Crystal  Space group  System  Theory  Remark  Result
beta-Si3N4  P63/m  C on Si's site next to O on N's site, charge -1, on the N site with 3 Si at 1.73 to 1.74 Å, atom: O with 2 Si at 1.63 to 1.64 Å, part of the defect  HSE06 ΔSCF on r2SCAN geometries  such values missed their lab check  core-level O 1s binding-energy shift (relative to O on N's site at charge +1) -2.56 eV
HfO2/SiO2 on Si(001)  -  O atom (bonded to 2 Si at 1.62 to 1.69 Å with an angle of 140°; 3.4 Å from the defect's centre; 1.0 Å into the amorphous SiO2 from the Si/SiO2 interface at the channel's upper face) at a Si dangling bond (backed by three Si) (charge -1; 0.2 Å into the Si from the Si/SiO2 interface at the channel's upper face) in a stack  r2SCAN ΔSCF on HSE06 geometries  atoms' shifts narrowly missed their lab check; one small model of the interface  core-level O 1s binding-energy shift (relative to the same atom without the defect) -0.53 eV
SiO2 (amorphous, 4.1 surface OH per nm²)  -  O atom (bonded to Mo) of intact adsorbed MoOCl4, adsorbed at a surface density of 0.69 × 10¹⁴ per cm²  HSE06 ΔSCF on r2SCAN+rVV10 geometries  not checked against measurements; one small patch, and a learned potential made the glass; the surface is metastable, as it has a lower form  core-level O 1s binding-energy shift (relative to O bonded to Mo in gaseous MoOCl4) -1.09 eV
amorphous In-Ga-Zn-O (In:Ga:Zn = 2:2:1)  -  O atom (neighbours Ga at 1.85 Å (which has 4 O), Ga at 1.87 Å (4 O), In at 2.05 Å (5 O)), quenched, defect-free, sample ID 8  r2SCAN ΔSCF  not checked against measurements; a learned potential made the glass  core-level O 1s binding-energy shift (relative to its element's mean in the defect-free film) 0.51 eV
SiO2-on-silicon system with (110) substrate orientation  -  O atom (bonded to 2 Si at 1.62 to 1.64 Å with an angle of 127°; 2.3 Å from the defect's centre; 2.3 Å into the amorphous SiO2 from the interface) at an O vacancy (charge 0; 0.6 Å into the amorphous SiO2 from the interface) in a stack  r2SCAN ΔSCF on HSE06 geometries  atoms' shifts narrowly missed their lab check; one small model of the interface  core-level O 1s binding-energy shift (relative to the mean line inside the amorphous SiO2 without the defect) -0.52 eV
o-HfO2(100) on a-Al2O3  -  O atom (bonded to 2 Al at 1.87 to 1.92 Å and 2 Hf at 2.17 to 2.21 Å; 0.4 Å into the orthorhombic HfO2 from the interface) in a stack  HSE06 ΔSCF  atoms' shifts narrowly missed their lab check; one small model of the interface  core-level O 1s binding-energy shift (relative to the mean line inside the orthorhombic HfO2) 0.61 eV
amorphous In-Ga-Zn-O (In:Ga:Zn = 5:1:6)  -  O atom (of those within 4 Å) whose 1s level changes most at an O vacancy holding one H (charge +1)  HSE06 ΔSCF on r2SCAN geometries  not checked against measurements; a learned potential made the glass; without the cell's charged background, about 0.2 eV higher per unit of positive charge; some sites include a lasting rearrangement of the glass  core-level O 1s binding-energy shift (relative to its element's mean in the defect-free film, mean over 12 sites) 0.12 eV; core-level O 1s binding-energy shift (relative to its element's mean in the defect-free film, lowest of 12 sites) -0.68 eV; core-level O 1s binding-energy shift (relative to its element's mean in the defect-free film, highest of 12 sites) 0.84 eV
amorphous InGaZnO4 of low density (5.53 g/cm³)  -  O atom (of a hydroxyl; neighbours Zn at 1.97 Å (which has 4 O), In at 2.19 Å (5 O), In at 2.43 Å (4 O); H at 0.981 Å; 0.98 Å from the defect) at interstitial H (charge -1; as a hydroxyl; nearest metals Zn at 2.4 Å, In at 2.5 Å, In at 2.5 Å, In at 2.6 Å and Ga at 2.9 Å)  LAK ΔSCF on r2SCAN geometries  a learned potential made the glass; it may ionize in a larger cell; metals trap two of the electrons, and in HSE06 such forms are almost never as stable as charge +1; without the cell's charged background, about 0.2 eV higher per unit of positive charge  core-level O 1s binding-energy shift (relative to its element's mean in the defect-free film) 1.50 eV
hydroxylated h-La2O3(0001) with 10.0 OH nm⁻²  -  O atom (in CH3O3S; bonded to S, and to 2 La of the surface; accepting an H bond from O) of the adsorbed product of the step OH* + MeSO3H → O3SMe* + H2O, adsorbed at a surface density of 0.83 × 10¹⁴ per cm²  PBEsol ΔSCF on r2SCAN+rVV10 geometries  its lab check passed, but had no case like this; one of several forms of this termination; the surface is metastable, as it has a lower form; the substrate's O line converged slowly; the product may have lower forms; a little less sure, as it converged slowly  core-level O 1s binding-energy shift (relative to the substrate's own line) 3.78 eV
Si(100)-(2×1) with two H atoms per dimer, one at each end  -  O atom (in C6H15O3Si; bonded to C and Si; one of 3 alike) of the adsorbed product of the step Si-H* + Si(OEt)4 → Si-Si(OEt)3* + EtOH, adsorbed at a surface density of 0.85 × 10¹⁴ per cm²  PBEsol ΔSCF on r2SCAN+rVV10 geometries  not checked against measurements; the product may have lower forms  core-level O 1s binding-energy shift (relative to O bonded to C and Si in gaseous Si(OEt)4) -1.04 eV
hydroxylated wurtzite ZnO(0001), with 5.6 bridging OH per nm²  -  O atom (in C2H5O3Zn; bonded to C and O) of the adsorbed product of the step O-ZnEt* + O3 → O-Zn(OOOEt)* (earlier: ZnEt2 binds at O-H and loses Et as C2H6), coverage 0.92 per nm²  HSE06 ΔSCF on r2SCAN+rVV10 geometries  not checked against measurements; the slab has an unscreened polarization field; the product may have lower forms; less sure, as electrons probably drifted into a level that the hole pulls down  core-level O 1s binding-energy shift (relative to O bonded to O in gaseous O3) -5.23 eV
hydroxylated alpha-phase Al2O3 (0001) with 15.3 × 10¹⁴ bridging OH groups per cm²  -  O atom (in CH3O3S, which has no bond to the surface; bonded to S; accepting an H bond from O; one of 2 alike) of reacted MeSO3H (split into CH3O3S (with no bond to the surface) and H (on O)), adsorbed at a surface density of 0.73 × 10¹⁴ per cm²  r2SCAN ΔSCF on r2SCAN+rVV10 geometries  not checked against measurements; other products may be lower  core-level O 1s binding-energy shift (relative to O bonded to S in gaseous MeSO3H) -2.59 eV; initial-state part of the O 1s shift (relative to O bonded to S in gaseous MeSO3H) -1.48 eV; final-state (screening) part of the O 1s shift (relative to O bonded to S in gaseous MeSO3H) -1.11 eV
amorphous In-Ga-Zn-O (In:Ga:Zn = 1:3:2)  -  O atom (neighbours Ga at 1.88 Å (which has 4 O), Ga at 1.90 Å (4 O), Ga at 1.99 Å (5 O); 3.3 Å from the defect) at an O vacancy (charge +2; the missing O was bonded to 1 In, 1 Ga and 1 Zn; nearest metals Zn at 2.4 Å, In at 2.5 Å, Ga at 2.8 Å, Zn at 3.1 Å and Zn at 3.3 Å)  r2SCAN ΔSCF  not checked against measurements; a learned potential made the glass; without the cell's charged background, about 0.2 eV higher per unit of positive charge  core-level O 1s binding-energy shift (relative to its element's mean in the defect-free film) 0.42 eV
pristine InP(110)  -  O atom (bonded to C, and to In of the surface; accepting an H bond from O) of intact adsorbed acetylacetone (enol), adsorbed at a surface density of 0.68 × 10¹⁴ per cm²  r2SCAN ΔSCF on r2SCAN+rVV10 geometries  not checked against measurements; less sure, as electrons probably drifted into a level that the hole pulls down  core-level O 1s binding-energy shift (relative to O bonded to C in gaseous Hacac) 0.02 eV; final-state (screening) part of the O 1s shift (relative to O bonded to C in gaseous Hacac) -1.87 eV
amorphous Al2O3 between W(110) electrodes with 6.2 more O per nm²  -  added O atom (bonded to 6 W at 1.95 to 2.63 Å; 3.3 Å into the electrode from the electrode's outer plane) at interstitial O (3.3 Å into the electrode from the electrode's outer plane) in a stack  PBEsol ΔSCF on r2SCAN geometries  atoms' shifts narrowly missed their lab check; one small model of the interface; the stack has a lower, rebuilt form; the shift's zero is unsure by a few tenths of an eV; includes this model's interface dipole  core-level O 1s binding-energy shift (relative to the mean line 3 to 5.5 Å from the metal in the amorphous Al2O3 without the defect) 0.29 eV; initial-state part of the O 1s shift (relative to the mean line 3 to 5.5 Å from the metal in the amorphous Al2O3 without the defect) 2.12 eV; final-state (screening) part of the O 1s shift (relative to the mean line 3 to 5.5 Å from the metal in the amorphous Al2O3 without the defect) -1.83 eV
Al2O3-covered GaN(0001)  -  O atom (bonded to 3 Al at 1.74 to 1.88 Å; 2.7 Å from the defect's centre; 2.9 Å into the amorphous Al2O3 from the interface at the Ga face (0001) of GaN) at an O vacancy (charge 0; 4.8 Å into the amorphous Al2O3 from the interface at the Ga face (0001) of GaN) in a stack  r2SCAN ΔSCF on HSE06 geometries  atoms' shifts narrowly missed their lab check; one small model of the interface; the glass has partly ordered  core-level O 1s binding-energy shift (relative to the mean line inside the amorphous Al2O3 without the defect) -0.92 eV
amorphous In-Ga-Zn-O (In:Ga:Zn = 2:3:1)  -  O atom (of a hydroxyl; neighbours Ga at 2.02 Å (which has 5 O), Ga at 2.06 Å (5 O), Zn at 2.06 Å (5 O); H at 0.985 Å; 0.98 Å from the defect) at interstitial H (charge +1; as a hydroxyl; nearest metals Ga at 2.6 Å, Zn at 2.6 Å, Ga at 2.6 Å, Ga at 2.9 Å and Ga at 3.3 Å)  HSE06 ΔSCF on r2SCAN geometries  a learned potential made the glass; without the cell's charged background, about 0.2 eV higher per unit of positive charge  core-level O 1s binding-energy shift (relative to its element's mean in the defect-free film) 1.58 eV
pristine TiN(100)  -  O atom (bonded to H and C; donating an H bond to N) of intact adsorbed EtCOOH, adsorbed at a surface density of 0.86 × 10¹⁴ per cm²  RPBE ΔSCF on r2SCAN+rVV10 geometries  not checked against measurements; at best metastable, as a reacted form is lower; the hole is probably overscreened in this small cell  core-level O 1s binding-energy shift (relative to O bonded to H and C in gaseous EtCOOH, after adding the adsorbate-free surface's work function) -3.61 eV
model 4 of SiO2 on polar 4H-SiC surfaces  -  added O atom (bonded to 1 H at 0.96 Å and 1 C at 1.40 Å with an angle of 110°; 0.5 Å into the amorphous SiO2 from the interface at the Si face (0001) of 4H-SiC) at a C dangling bond (backed by three C, a C on a Si site of the top layer) with added OH (charge 0; 0.2 Å into the amorphous SiO2 from the interface at the Si face (0001) of 4H-SiC) in a stack  PBEsol ΔSCF on HSE06 geometries  atoms' shifts narrowly missed their lab check; one small model of the interface  core-level O 1s binding-energy shift (relative to the mean line inside the amorphous SiO2 without the defect) -0.42 eV; initial-state part of the O 1s shift (relative to the mean line inside the amorphous SiO2 without the defect) 0.03 eV; final-state (screening) part of the O 1s shift (relative to the mean line inside the amorphous SiO2 without the defect) -0.45 eV
amorphous Al2O3 on an amorphous InGaZnO4 substrate  -  O atom (bonded to 3 Al at 1.81 to 1.88 Å; 0.6 Å into the amorphous Al2O3 from the interface) in a stack  PBEsol ΔSCF on HSE06 geometries  atoms' shifts narrowly missed their lab check; one small model of the interface; the band offset between the layers probably has the wrong sign  core-level O 1s binding-energy shift (relative to the mean line inside the amorphous InGaZnO4) 0.23 eV; initial-state part of the O 1s shift (relative to the mean line inside the amorphous InGaZnO4) -0.85 eV; final-state (screening) part of the O 1s shift (relative to the mean line inside the amorphous InGaZnO4) 1.08 eV
amorphous Al2O3 on monolayer WSe2  -  O atom (bonded to 3 Al at 1.76 to 1.83 Å; 5.9 Å into the amorphous Al2O3 from the interface) in a stack  PBEsol ΔSCF on HSE06+D3(BJ) geometries  atoms' shifts narrowly missed their lab check; one small model of the interface  core-level O 1s binding-energy shift (relative to the mean line inside the amorphous Al2O3) 0.51 eV; initial-state part of the O 1s shift (relative to the mean line inside the amorphous Al2O3) 0.44 eV; final-state (screening) part of the O 1s shift (relative to the mean line inside the amorphous Al2O3) 0.07 eV
amorphous In-Ga-Zn-O (In:Ga:Zn = 3:1:1)  -  O atom (neighbours Zn at 1.93 Å (which has 4 O), Zn at 1.94 Å (4 O), Zn at 1.96 Å (4 O), In at 2.09 Å (5 O); 2.98 Å from the defect) at an O vacancy (charge +2; the missing O was bonded to 2 In and 2 Zn; nearest metals Zn at 2.2 Å, Zn at 2.7 Å, In at 2.9 Å, Ga at 3.1 Å and Ga at 3.1 Å)  r2SCAN ΔSCF  not checked against measurements; a learned potential made the glass; without the cell's charged background, about 0.2 eV higher per unit of positive charge  core-level O 1s binding-energy shift (relative to its element's mean in the defect-free film) 0.43 eV
(-111)-oriented monoclinic ZrO2 after surface hydroxylation (4.5 × 10¹⁴ OH/cm² in bridging sites)  -  O atom (in C2H7NOZr; bonded to H and Zr) of the adsorbed product of the step (O)2Zr(NMe2)2* + H2O → (O)2Zr(NMe2)(OH)* + HNMe2 (earlier: Zr(NMe2)4 binds at O-H and loses NMe2 as HNMe2, then the grafted group loses NMe2 as HNMe2 to another O-H), adsorbed at a surface density of 0.75 × 10¹⁴ per cm²  r2SCAN ΔSCF on r2SCAN+rVV10 geometries  not checked against measurements; the product may have lower forms  core-level O 1s binding-energy shift (relative to O bonded to 2 H in gaseous H2O) -3.81 eV; initial-state part of the O 1s shift (relative to O bonded to 2 H in gaseous H2O) -0.78 eV; final-state (screening) part of the O 1s shift (relative to O bonded to 2 H in gaseous H2O) -3.03 eV
bare Mo(110)  -  O atom (bonded to C, and to 3 Mo of the surface) of intact adsorbed EtCOOH, coverage 0.89 per nm²  r2SCAN ΔSCF on r2SCAN+rVV10 geometries  not checked against measurements  core-level O 1s binding-energy shift (relative to O bonded to C in gaseous EtCOOH, after adding the adsorbate-free surface's work function) -1.66 eV; initial-state part of the O 1s shift (relative to O bonded to C in gaseous EtCOOH, after adding the adsorbate-free surface's work function) 2.51 eV; final-state (screening) part of the O 1s shift (relative to O bonded to C in gaseous EtCOOH, after adding the adsorbate-free surface's work function) -4.17 eV
amorphous Ga2O3  -  O atom (neighbours Ga at 1.76 Å (which has 4 O), Ga at 1.84 Å (4 O), Ga at 2.31 Å (5 O); 2.77 Å from the defect) at an O vacancy (charge +2; the missing O was bonded to 3 Ga; nearest metals Ga at 2.1 Å, Ga at 2.4 Å, Ga at 3.0 Å, Ga at 3.2 Å and Ga at 3.5 Å)  r2SCAN ΔSCF  not checked against measurements; a learned potential made the glass; the structure isn't a minimum in HSE06; includes a lasting rearrangement of the glass; without the cell's charged background, about 0.2 eV higher per unit of positive charge  core-level O 1s binding-energy shift (relative to its element's mean in the defect-free film) 0.01 eV
Ga-Zn-O in the amorphous phase (Ga:Zn at. ratio 1:5)  -  O atom (neighbours Zn at 1.93 Å (which has 4 O), Zn at 1.94 Å (4 O), Zn at 1.96 Å (4 O), Zn at 2.06 Å (5 O); 3.55 Å from the defect) at an O vacancy (charge 0; the missing O was bonded to 4 Zn; nearest metals Zn at 1.5 Å, Zn at 1.6 Å, Zn at 2.3 Å, Zn at 2.4 Å and Zn at 3.6 Å)  HSE06 ΔSCF on r2SCAN geometries  not checked against measurements; a learned potential made the glass  core-level O 1s binding-energy shift (relative to its element's mean in the defect-free film) -0.51 eV
Ga-Zn-O in the amorphous phase (Ga:Zn at. ratio 1:2)  -  O atom (neighbours Ga at 1.87 Å (which has 4 O), Ga at 1.91 Å (4 O), Zn at 2.00 Å (4 O), Zn at 2.38 Å (5 O)), quenched, defect-free, sample ID 2  r2SCAN ΔSCF  not checked against measurements; a learned potential made the glass  core-level O 1s binding-energy shift (relative to its element's mean in the defect-free film) 0.32 eV
amorphous In-Ga-Zn-O (In:Ga:Zn = 2:1:1)  -  O atom (neighbours In at 2.05 Å (which has 5 O), In at 2.12 Å (5 O), In at 2.13 Å (6 O)), quenched, defect-free, sample ID 6  r2SCAN ΔSCF  not checked against measurements; a learned potential made the glass  core-level O 1s binding-energy shift (relative to its element's mean in the defect-free film) -0.28 eV
bare Ru(0001)  -  O atom (bonded to H and C, and to Ru of the surface; donating an H bond to O) of intact adsorbed hexafluoroacetylacetone (enol), coverage 0.99 per nm²  PBEsol ΔSCF on r2SCAN+rVV10 geometries  not checked against measurements  core-level O 1s binding-energy shift (relative to O bonded to H and C in gaseous Hhfac, after adding the adsorbate-free surface's work function) -2.83 eV
TiN(001)/a-HfO2/TiN(001) stack with 5.2 extra O atoms per nm²  -  O atom (bonded to 1 Ti at 1.74 Å and 1 Hf at 2.12 Å with an angle of 151°; 1.7 Å from the defect's centre; 1.9 Å into the amorphous HfO2 from the electrode's outer plane) at a Ti vacancy (in the electrode's outer plane) in a stack  PBEsol ΔSCF on r2SCAN geometries  atoms' shifts narrowly missed their lab check; one small model of the interface; the stack has a lower, rebuilt form; atoms move off their sites  core-level O 1s binding-energy shift (relative to the same atom without the defect) -0.09 eV; initial-state part of the O 1s shift (relative to the same atom without the defect) -0.21 eV; final-state (screening) part of the O 1s shift (relative to the same atom without the defect) 0.12 eV
amorphous ZrO2 on an amorphous Al2O3 substrate  -  O atom (bonded to 3 Al at 1.76 to 1.83 Å; 2.4 Å from the defect's centre; 3.8 Å into the amorphous Al2O3 from the interface) at an O vacancy (charge +2; 3.1 Å into the amorphous Al2O3 from the interface) in a stack  r2SCAN ΔSCF on HSE06 geometries  atoms' shifts narrowly missed their lab check; one small model of the interface; includes a wider rearrangement of the stack; atoms move off their sites; the defect has rebonded away from its first site  core-level O 1s binding-energy shift (relative to the same atom without the defect) 0.91 eV
cubic Y2O3  Ia-3  Ge on Y's site, charge -1, on the Y site with 6 O at 2.28 Å, atom: O with 1 Ge at 2.01 Å and 3 Y at 2.26 to 2.33 Å, 2.0 Å from the defect  r2SCAN ΔSCF  such values missed their lab check  core-level O 1s binding-energy shift (relative to the perfect crystal) 0.09 eV; initial-state part of the O 1s shift (relative to the perfect crystal) 0.24 eV; final-state (screening) part of the O 1s shift (relative to the perfect crystal) -0.15 eV